DFT results

cubic Ti2C
functional: optB88-vdW//rev-vdW-DF2
remark: not checked against measurements
formation energy: -0.70 eV per atom

Ti6O (space group No. 163)
functional: RPBE//rev-vdW-DF2
remark: not checked against measurements
formation energy: -0.76 eV per atom